DFT results

- CoNi₂Cu₂ [P3̄m1]: PBEsol bulk modulus K 203 GPa
- FePdNi₃ [P1̄]: PET-OMat-S (machine-learned potential) bulk modulus K 175 GPa
- rutile MgF2 [P42/mnm]: PBEsol bulk modulus K 98 GPa; vs measured: bulk modulus 100.13 GPa (rutile, single crystal, 293 K, isothermal, Hill average from single-crystal constants, ultrasonic pulse)
- Mn₂ZrGe₂ [I4/mmm]: PET-OMat-S (machine-learned potential) bulk modulus K 133 GPa